Calculated properties

According to binary-encounter-Bethe (BEB) theory on G0W0 levels//ωB97X-D3(BJ), gaseous AlF3(NCMe) (name: (acetonitrile)trifluoroaluminium) (remark: not checked against measurements) has a total electron-impact ionization cross section at 200 eV of 10.1 Å², a total electron-impact ionization cross section at 500 eV of 6.39 Å² and a total electron-impact ionization cross section at 1000 eV of 4.00 Å².
At the binary-encounter-Bethe (BEB) theory on G0W0 levels//ωB97X-D3(BJ) level, gaseous SiH2FCl (name: chlorofluorosilane) (remark: not checked against measurements) shows a total electron-impact ionization cross section at 200 eV of 6.09 Å², a total electron-impact ionization cross section at 500 eV of 3.63 Å² and a total electron-impact ionization cross section at 1000 eV of 2.21 Å².